BaZn11Al in C2/m; r²SCAN; ⟨q_Bader⟩(Ba): 1.08 e; ⟨q_Bader⟩(Zn): -0.17 e; ⟨q_Bader⟩(Al): 0.76 e
C13H11ClN2O2 in P21; r2SCAN+rVV10; ⟨q_Bader⟩(C): 0.11 e; ⟨q_Bader⟩(H): 0.06 e; ⟨q_Bader⟩(O): -0.48 e; ⟨q_Bader⟩(N): -0.44 e; ⟨q_Bader⟩(Cl): -0.27 e
BaRhIrCu in R3m, rhombohedral; r²SCAN; ⟨q_Bader⟩(Ba): 1.30 e; ⟨q_Bader⟩(Rh): -0.47 e; ⟨q_Bader⟩(Ir): -0.76 e; ⟨q_Bader⟩(Cu): -0.08 e
HfRhPtAl in I-4m2, tetragonal; r²SCAN; ⟨q_Bader⟩(Hf): 1.75 e; ⟨q_Bader⟩(Rh): -1.30 e; ⟨q_Bader⟩(Pt): -1.99 e; ⟨q_Bader⟩(Al): 1.54 e
PbY2I2 in P-3m1, trigonal; r2SCAN+rVV10; ⟨q_Bader⟩(Pb): -2.03 e; ⟨q_Bader⟩(Y): 1.76 e; ⟨q_Bader⟩(I): -0.74 e
Au8In2Al3 in Cmmm, orthorhombic; r²SCAN; ⟨q_Bader⟩(Au): -0.96 e; ⟨q_Bader⟩(In): 0.79 e; ⟨q_Bader⟩(Al): 2.04 e
MgTiF5 in C2/c; r2SCAN+U; ⟨q_Bader⟩(Mg): 1.81 e; ⟨q_Bader⟩(Ti): 2.22 e; ⟨q_Bader⟩(F): -0.81 e
NiPd6Ga2 in Fmmm; r²SCAN; ⟨q_Bader⟩(Ni): 0.28 e; ⟨q_Bader⟩(Pd): -0.28 e; ⟨q_Bader⟩(Ga): 0.71 e
Pb2MnI6 in P-31m; r2SCAN+U+rVV10; ⟨q_Bader⟩(Pb): 0.99 e; ⟨q_Bader⟩(Mn): 1.22 e; ⟨q_Bader⟩(I): -0.53 e
La2IrPd3Ge4 in P4mm, tetragonal; r²SCAN; ⟨q_Bader⟩(La): 1.62 e; ⟨q_Bader⟩(Ir): -1.26 e; ⟨q_Bader⟩(Pd): -0.70 e; ⟨q_Bader⟩(Ge): 0.03 e
ZnMn3O(PO4)3 in P2_1/m, monoclinic; r2SCAN+U; ⟨q_Bader⟩(Zn): 1.46 e; ⟨q_Bader⟩(Mn): 1.92 e; ⟨q_Bader⟩(P): 3.89 e; ⟨q_Bader⟩(O): -1.45 e
Sc4GeCAs in I4mm, tetragonal; r²SCAN; ⟨q_Bader⟩(Sc): 1.58 e; ⟨q_Bader⟩(Ge): -2.14 e; ⟨q_Bader⟩(C): -2.25 e; ⟨q_Bader⟩(As): -1.94 e
C9H12N4S in P-1, triclinic; r2SCAN+rVV10; ⟨q_Bader⟩(C): 0.33 e; ⟨q_Bader⟩(H): 0.10 e; ⟨q_Bader⟩(N): -1.04 e; ⟨q_Bader⟩(S): -0.05 e
ZrNbHgC in P-3m1; r²SCAN; ⟨q_Bader⟩(Zr): 1.66 e; ⟨q_Bader⟩(Nb): 1.39 e; ⟨q_Bader⟩(Hg): -0.98 e; ⟨q_Bader⟩(C): -2.08 e
BaSrHfSnO6 in F-43m, cubic; r²SCAN; ⟨q_Bader⟩(Ba): 1.58 e; ⟨q_Bader⟩(Sr): 1.65 e; ⟨q_Bader⟩(Hf): 2.68 e; ⟨q_Bader⟩(Sn): 2.59 e; ⟨q_Bader⟩(O): -1.42 e
C5H2N4 in Pca2_1, orthorhombic; r2SCAN+rVV10; ⟨q_Bader⟩(C): 0.80 e; ⟨q_Bader⟩(H): 0.53 e; ⟨q_Bader⟩(N): -1.27 e